Simulation summary

compound, space group, case, theory, remark, electron effective mass m* [mₑ], expt.
GeSi5, Pmma, "-2.4% uniaxial strain along [010], other dimensions held", GFN1-xTB (tight binding), doubtful: the gap is so narrow that the bands may be inverted, 0.34, -
Sc2InAl3Mg3O12, Cm, +0.5% (001) biaxial strain, DFT (PBEsol), -, 0.40, -
8H-SiC, P63mc, +1.6% uniaxial strain along [1-100], GFN1-xTB (tight binding), -, 0.53, "unstrained SiC (alpha, wurtzite, P63mc): electron mass 0.6 m_e (300 K)"
CdHgZn3S5, R3m, -2.25% (11-20) biaxial strain, DFT-LDA, -, 0.11, -